a-InZnO (In:Zn = 1:3), Zn atom (bonded to 4 O at 1.94 to 2.06 Å), defect-free quenched configuration #2 / HSE06 on r2SCAN geometries (remark: such values missed their lab check; a learned potential made the glass) / ⁶⁷Zn quadrupolar coupling constant C_Q: -17.6 MHz
gas-phase reaction ZnCl(OMe) → ZnHCl + HCHO / transition-state theory on ωB97M(2)//PBE0-D3(BJ) (remark: not checked against measurements) / log10 k∞ (s⁻¹) at 200 °C: -5.0 / log10 k∞ (s⁻¹) at 300 °C: -1.8 / log10 k∞ (s⁻¹) at 400 °C: 0.5
clean Ru(0001), C atom (in C4H9S; bonded to 3 H and C) of reacted BuSH (split into C4H9S (on Ru) and H (on Ru)), adsorbate coverage of 0.99 per nm² / r2SCAN on r2SCAN+rVV10 geometries (remark: other products may be lower) / ground-state Bader charge of C: 0.00 e / Bader charge on C in the core-hole state, including the charge of the hole: -1.13 e / adsorbate Bader electron gain in the core-hole state (overstates charge transfer): 0.38
gaseous GaCl2I, name: dichloroiodogallium / r2SCAN-D4//ωB97X-D3(BJ) (remark: this method's mean absolute error is over its lab check's limit) / vertical ionization potential: 10.03 eV
single Sc atom on freestanding monolayer 1H-MoSe2 with one Mo and its six coordinating Se atoms removed, adsorbed state, 74-atom supercell of the sheet / r2SCAN+rVV10 / highest occupied eigenvalue aligned to the electrostatic vacuum potential on the atom's side: -5.23 eV / lowest unoccupied molecular orbital (LUMO) energy with respect to the vacuum on the atom's side of the sheet: -4.89 eV
gas-phase reaction SiH2Br2 → SiBr2 + H2 / transition-state theory on PBE0-D3(BJ) (remark: not checked against measurements) / log10 k∞ (s⁻¹) at 200 °C: -17.2 / log10 k∞ (s⁻¹) at 300 °C: -11.8 / log10 k∞ (s⁻¹) at 400 °C: -8.0
cation-anion co-doped Hf0.5Zr0.5O2 (Al on 12.5% of metal sites, F on 6.25% of anion sites) in the antipolar orthorhombic Pbca phase, fully relaxed Hf14Zr14Al4O60F4 supercell, one special quasi-random structure / r2SCAN+rVV10 / effective coordination number (ECN) of Al: 4.9 / mean bond distance of Al to its bonded neighbours: 1.904 Å / effective coordination number (ECN) of Hf: 6.7 / mean bond distance of Hf to its bonded neighbours: 2.126 Å / effective coordination number (ECN) of Zr: 6.8 / mean bond distance of Zr to its bonded neighbours: 2.137 Å
In-Ga-Zn oxide (amorphous, 4:1:1 metal atomic ratio), O atom (bonded to 2 In and 2 Zn; 3.68 Å from the defect) at an O vacancy holding one H (charge -1; as H on metal; the missing O was bonded to 2 In, 1 Ga and 1 Zn; nearest metals Zn at 1.8 Å, In at 1.8 Å, Zn at 2.5 Å, In at 2.7 Å and In at 3.5 Å) / DFT-r2SCAN (remark: such values missed their lab check; a learned potential made the glass; it may ionize in a larger cell; metals trap two of the electrons, and in HSE06 such forms are almost never as stable as charge +1) / oxygen-17 quadrupolar coupling C_Q: 1.92 MHz / EFG asymmetry parameter η: 0.40
tantalum disilicide (#181), (10-11) surface, outer planes as cut: Ta/TaSi/Si/Si at depths of 0.0/0.6/1.1/1.7 Å / rev-vdW-DF2 (remark: not checked against measurements) / γ_surf (at mid-range chemical potentials): 3.08 J/m^2 / γ_surf (Si-poor limit): 3.02 J/m^2 / γ_surf (Si-rich limit): 3.14 J/m^2
tetragonal (P42/nmc) ZrO2 co-doped with Y on 12.5% and Si on 6.25% of the cation sites, with compensating vacancies on 3.12% of the O sites, fully relaxed Zr26Y4Si2O62 supercell, one special quasi-random structure / DFT-PBEsol (remark: the same calculation in r2SCAN+rVV10 missed its lab check) / ΔE relative to the polar Pca2_1 phase: -70.2 meV per formula unit
amorphous SiO2 with a surface OH density of 4.1 nm⁻², surface O atom (bonded to Si, and to Al of the adsorbate; 0.2 Å below the adsorbate-free surface's top heavy atom) beside reacted AlMe2(OiPr) (split into C4H10AlO (on O) and CH3 (on Si)), adsorbate coverage of 0.69 per nm² / HSE06 ΔSCF on r2SCAN+rVV10 geometries (remark: its lab check passed, but had no case like this; one small patch, and a learned potential made the glass; the surface is metastable, as it has a lower form; other products may be lower) / oxygen 1s ionisation energy referred to the adsorbate-free surface's vacuum level after calibration against a single measured line: 537.51 eV / EB(O 1s) − EB(substrate O 1s): -0.66 eV
gaseous Fe(CO)4(py), py: pyridine / PBE0-D3(BJ) / permanent dipole moment: 6.61 D / HOMO level: -6.17 eV / computed ε_LUMO − ε_HOMO: 4.15 eV / ZPE correction to the electronic energy: 331.3 kJ/mol / standard entropy S° at 298 K: 506 J/(mol K) / harmonic ν̃ of the most intense IR band: 2055 1/cm
β-phase Si3N4 (0001) surface with areal densities of 6.0 NH2/nm² and 6.0 NH/nm², band of the wag of NH2 bonded to Si (3 modes per cell), lateral cell size 1.5 nm² / r2SCAN+rVV10 (remark: such values missed their lab check in r2SCAN+rVV10; less sure, as it couples to atoms that were held) / mean harmonic wavenumber weighted by IR intensity: 543 1/cm / vibrational wavenumber in the harmonic approximation with hydrogen exchanged for deuterium: 459 1/cm
the gas-phase reaction Si(CH3)3(N(CH3)2) + Si(OCH3)(OSiH3)3 → Si(CH3)3(OCH3) + Si(OSiH3)3(N(CH3)2), second reactant: a molecular model of a methoxy group; surface modeled: silica / transition-state theory with Eckart tunneling on r2SCAN-D4//ωB97X-D3(BJ) (remark: not checked against measurements; part of the path wasn't followed, so the barrier may be higher) / log10 of the bimolecular rate constant in cm³/(molecule·s) at 100 °C (high-pressure limit): -30.4 / log10 of the bimolecular rate constant in cm³/(molecule·s) at 200 °C (high-pressure limit): -28.1 / log10 of the bimolecular rate constant in cm³/(molecule·s) at 300 °C (high-pressure limit): -26.5 / log10 of the bimolecular rate constant in cm³/(molecule·s) at 400 °C (high-pressure limit): -25.4
Ru on Cu(100)-supported pseudomorphic bilayer Ni (one adatom) / transition-state theory on RPBE with PBEsol's prefactor (remark: not checked against measurements; the added element's arrangement is assumed) / site-to-site jump frequency per path along the easiest direction at 25 °C: 0.046 s⁻¹ / site-to-site jump frequency per path along the easiest direction at 100 °C: 27 s⁻¹ / site-to-site jump frequency per path along the easiest direction at 250 °C: 40000 s⁻¹ / site-to-site jump frequency per path along the easiest direction at 400 °C: 2.3e+06 s⁻¹
monoclinic ZrO2 (P21/c), vacancy of Zr, net spin 1 μB at charge -3 and 0 μB at charge -4 / DD-r2SCAN (remark: one charge is never the lowest (negative U); the carrier changes its orbital on the way; the host also self-traps holes; from an extrapolated curve; such barriers missed their lab check, and real ones can be far lower) / classical thermal barrier for hole capture from the 1D configuration-coordinate model, starting charge state -4: 0.09 eV
In-Ga-Zn oxide (amorphous, 2:2:1 metal atomic ratio), O atom (neighbours Ga at 1.80 Å (which has 5 O), Zn at 1.94 Å (4 O), Zn at 1.95 Å (4 O); H at 2.22 Å; 2.22 Å from the defect) at interstitial H (charge 0; as H on metal; nearest metals Zn at 2.0 Å, Zn at 2.1 Å, Ga at 2.8 Å, Zn at 2.9 Å and Ga at 3.0 Å) / HSE06 on r2SCAN geometries (remark: a learned potential made the glass; this form is never the stable one in HSE06) / ¹⁷O isotropic hyperfine coupling constant: -38.0 MHz / ¹⁷O hyperfine tensor eigenvalue closest to zero: -19.4 MHz / intermediate-magnitude principal value of the ¹⁷O hyperfine tensor: -19.8 MHz / ¹⁷O hyperfine tensor eigenvalue of greatest magnitude: -74.9 MHz
thermal ALD of Al3Ta on Al-terminated Al3Ta(110) from Ta((CH3)3CN)(N(CH3)2)3, then Al(C2H5)3, doses: 10 Pa for 2 s then 100 Pa for 10 s, with 5 s purges / a mean-field microkinetic model on rev-vdW-DF2 (worse than guessing on published processes) (remark: this model missed its lab check; growth from the precursor alone may be false; the model has no sink for the precursor's carbon, so any that stays limits growth; the cycles deposit an excess of the co-reactant's metal, with solid AlN favoured; the co-reactant alone keeps depositing its own metal) / net Al deposition per ALD cycle at 300 °C: 29 atoms/nm² / net Ta deposition per ALD cycle at 300 °C: 0.074 atoms/nm²
Si(100)-(2×1), with one NH2 and one H on each dimer, and every NH2 on the same side of the row, reaction NH2* + aniline → NHPh* + NH3, 1.18 nm² cell, gas at 10 Pa / transition-state theory on optB88-vdW//r2SCAN+rVV10 (remark: not checked against measurements; with estimated vibrations) / log10 of the rate coefficient for desorption of the gaseous product in s⁻¹ at 250 °C: 12.9
K2Au3 (#71), structure optimized with r2SCAN, axes chosen so that c > b > a / DFT-HSE06 / mean Fermi velocity vF: 11.2 ×10⁵ m/s
surface reaction CCN* → C2* + N* on the Ni-terminated δ-Ni2Si(100) surface (axes b < a < c) / harmonic transition-state theory on optB88-vdW//rev-vdW-DF2 (remark: the same calculation in rev-vdW-DF2 missed its lab check on barriers) / log10(k1/s⁻¹), forward step, T = 200 °C: -6.7 / log10(k1/s⁻¹), forward step, T = 300 °C: -3.4 / log10(k1/s⁻¹), forward step, T = 400 °C: -1.0 / log10 kb (s⁻¹ per site, unit coverages) at 300 °C: -1.3
a free-standing (0001) film of 4 cation layers cut from wurtzite (P63mc) ZnO, 2×2 cell, with 2 × (F⁻ added on the positive face and H⁺ added on the negative face) per 36 Å² cell / r2SCAN+rVV10 (remark: not checked against measurements; sensitive to the arrangement of H) / E_vac(P+ face) − E_vac(P− face): 1.87 eV
missing oxygen atom near the interface of o-HfO2(100) on a-SiO2, 0.7 Å into the orthorhombic HfO2 from interface 1, total charge 0, reaction: among the atoms of the O vacancy + H2, a step that breaks O-Si and forms Hf-O and Hf-H / DFT-r2SCAN (remark: one path at one site in one model; a more direct path may be much lower; the start was held apart, and is no minimum; a doubtful saddle; no saddle lies above both ends; only H's modes are counted; not checked against measurements) / vibrational zero-point term in the forward activation barrier for ¹H: 0.000 eV / ΔZPE of the forward barrier for D: 0.000 eV / zero-point energy correction to the reverse barrier for hydrogen: -0.035 eV / zero-point energy correction to the reverse barrier for deuterium: -0.024 eV / reaction-energy shift from zero-point motion for ¹H: 0.035 eV / difference in zero-point energy between products and reactants, with deuterium: 0.024 eV
HfF4(100) slab, reaction Hf* + CH3CN(g) → Hf(CH3CN)* at a top Hf atom (originally bonded to 6 F), lateral cell area of 1.52 nm² / HSE06-D3(BJ)//r2SCAN+rVV10 (remark: not checked against measurements) / reaction energy of the ligand's uptake: -1.62 eV